DFT results

crystal	case	functional	distance from the Mg atom to its nearest neighbour, S (charge +1) [Å]	distance from the Mg atom to its nearest neighbour, S (charge 0) [Å]
rhombohedral molybdenum disulphide	Mg interstitial	HSE06	2.46	2.44